Within WC, the (110) surface of SnPtGe (F-43m) (8.8 Å film) is found to have an electronic density of states near the Fermi level (within about 0.2 eV) of 0.324 states/eV per atom.

Within DFT-HSE06, a (100)-oriented surface of Ga₂AgLa₈ (C2/m) (18.1 Å film) is found to have an electronic density of states near the Fermi level (within about 0.2 eV) of 0.904 states/eV per atom.

Within DFT (LDA), a (110)-oriented surface of InZnZr₂ (P4/mmm) (4.3 Å film) is found to have an electronic density of states near the Fermi level (within about 0.2 eV) of 1.812 states/eV per atom.

Within vdW-DF-cx, a (100)-oriented surface of Ni₂YSiP (I4mm) (3.9 Å film) is found to have an electronic density of states near the Fermi level (within about 0.2 eV) of 0.507 states/eV per atom.

Within DFT-r2SCAN, Fe₂YBSi (I4mm) is found to have an electronic density of states near the Fermi level (within about 0.2 eV) of 0.438 states/eV per atom, a spin polarization around the Fermi energy of 35.53 % and a highest spin moment of any atom of 2.176 μ_B.

Within v2-sregTM, a slab cut parallel to the (110) plane of InZnHf₂ (about 8 Å thick, with Mg for the outermost In) is found to have an electronic density of states near the Fermi level (within about 0.2 eV) of 0.949 states/eV per atom.

Within r2SCAN+D3(BJ), a (110)-oriented surface of Y₅Te (P4/mmm) (5.4 Å film) is found to have an electronic density of states near the Fermi level (within about 0.2 eV) of 1.299 states/eV per atom.

La2InGa (Fm-3m) was studied in rev-vdW-DF2, where its electronic density of states near the Fermi level (within about 0.2 eV) equals 0.596 states/eV per atom and its avg. Fermi velocity vF equals 3.199 10⁵ m/s.

A sheet of HfPtSe3Te (C2/m) (1 layer) was studied in r2SCAN+rVV10, where its electronic density of states near the Fermi level (within about 0.2 eV) equals 0.186 states/eV per atom.

A (100)-oriented surface of AlGaPd (I4mm) (10.0 Å film) was studied in HISS, where its electronic density of states near the Fermi level (within about 0.2 eV) equals 0.191 states/eV per atom.

A slab cut parallel to the (100) plane of AlZn₂Cu (about 9 Å thick (on the ordered crystal's own axes), with In for the outermost Al) was studied in DFT-HSE06, where its electronic density of states near the Fermi level (within about 0.2 eV) equals 0.200 states/eV per atom.

A (101)-oriented surface of PdTa (P4/mmm) (11.5 Å film) was studied in DFT-HSE06, where its electronic density of states near the Fermi level (within about 0.2 eV) equals 0.772 states/eV per atom.

A (001)-oriented surface of Nb₂B₃ (Cmcm) (4.7 Å film) was studied in optPBE-vdW (remark: doubtful), where its electronic density of states near the Fermi level (within about 0.2 eV) equals 0.448 states/eV per atom.

CrRh4 (I4/m) was studied in DFT-r2SCAN, where its electronic density of states near the Fermi level (within about 0.2 eV) equals 0.897 states/eV per atom, its spin polarization around the Fermi energy equals 26.80 % and its highest spin moment of any atom equals 2.736 μ_B.

Within DFT-PBEsol, a (101̄0)-oriented surface of Ga₃PdMg₂ (P6₃/mmc) (4.5 Å film) (remark: doubtful) is found to have an electronic density of states near the Fermi level (within about 0.2 eV) of 0.499 states/eV per atom.

Mo₂Nb (P3̄m1) was studied in mBEEF, where its electronic density of states near the Fermi level (within about 0.2 eV) equals 0.580 states/eV per atom.

Within optB88-vdW, a slab cut parallel to the (001) plane of Al₂AuZr (about 13 Å thick (on the ordered crystal's own axes), with Ga for the outermost Al) is found to have an electronic density of states near the Fermi level (within about 0.2 eV) of 0.646 states/eV per atom.

A slab cut parallel to the (101) plane of Ir₃Si (about 11 Å thick, with Rh for the outermost Ir) was studied in DFT-r2SCAN, where its electronic density of states near the Fermi level (within about 0.2 eV) equals 0.707 states/eV per atom.

A (101̄1)-oriented surface of In₂Ti₂N (R3̄m) (5.4 Å film) was studied in r2SCAN+rVV10, where its electronic density of states near the Fermi level (within about 0.2 eV) equals 0.884 states/eV per atom.

A (101̄0)-oriented surface of AlY₆Te₂ (P6̄2m) (21.3 Å film) was studied in r2SCAN+SOC, where its electronic density of states near the Fermi level (within about 0.2 eV) equals 1.156 states/eV per atom.

Within SG4, a (010)-oriented surface of Cu₄Ca₃Si₂ (C2/m) (6.0 Å film) is found to have an electronic density of states near the Fermi level (within about 0.2 eV) of 0.777 states/eV per atom.

A (100)-oriented surface of InBa₂ (Pnma) (15.7 Å film) was studied in DFT-r2SCAN, where its electronic density of states near the Fermi level (within about 0.2 eV) equals 1.277 states/eV per atom.

Within DFT-r2SCAN, Ca3Mg3In2 (P-62m) is found to have an electronic density of states near the Fermi level (within about 0.2 eV) of 0.538 states/eV per atom.

ZrHfSeTe₃ (Cm) was studied in vdW-DF-C09, where its electronic density of states near the Fermi level (within about 0.2 eV) equals 0.199 states/eV per atom.

Within vdW-DF-C09, a (101)-oriented surface of Zn₂PdZr₂ (P4/mbm) (10.0 Å film) is found to have an electronic density of states near the Fermi level (within about 0.2 eV) of 0.844 states/eV per atom.

RhTa₂Zr₂ (I4/mmm) was studied in DFT-PBEsol, where its electronic density of states near the Fermi level (within about 0.2 eV) equals 0.971 states/eV per atom.

Within DFT-HSE06, the (100) surface of Pt8Ge (I4/mmm) (8.3 Å film) is found to have an electronic density of states near the Fermi level (within about 0.2 eV) of 0.738 states/eV per atom.

The (110) surface of Ti3GeC (Cmcm) (12.1 Å film) was studied in DFT-HSE06, where its electronic density of states near the Fermi level (within about 0.2 eV) equals 0.492 states/eV per atom.

Within DFT-PBEsol, a (100)-oriented surface of Sc₂As (P4/nmm) (11.8 Å film) is found to have an electronic density of states near the Fermi level (within about 0.2 eV) of 1.080 states/eV per atom.

Within optB86b-vdW, Al₆ZrSc₂ (P6/mmm) is found to have an electronic density of states near the Fermi level (within about 0.2 eV) of 0.337 states/eV per atom.

Within BEEF-vdW, Co₂Zr₂Sc₃ (C2/m) is found to have an electronic density of states near the Fermi level (within about 0.2 eV) of 1.096 states/eV per atom.

A (110)-oriented surface of AlScYMg (F4̄3m) (10.0 Å film) was studied in r2SCAN+rVV10, where its electronic density of states near the Fermi level (within about 0.2 eV) equals 0.862 states/eV per atom.